Bi2Ag2RbK3 (Pm) by DFT (PBEsol) (remark: doubtful) -> average ε∞ 8.570, mean long-wavelength refractive index 2.927
InAl2PAs2 (I-4m2) by DFT (PBEsol) (remark: doubtful) -> average ε∞ 10.40, mean phonon thermal conductivity κph at a temperature of 300 K 16.29 W/m-K, κL perpendicular to c at room temperature 19.41 W/m-K, directionally averaged lattice thermal conductivity at room temperature without isotope scattering 16.31 W/m-K, mean long-wavelength refractive index 3.225
Lu2PbO4 (Cmcm) by DFT (PBEsol) -> average ε∞ 5.568, mean long-wavelength refractive index 2.360
Nb2SrCa3O9 (P-3m1) by DFT (PBEsol) -> average ε∞ 4.016, mean long-wavelength refractive index 2.004, signed birefringence (nε − nω) -0.187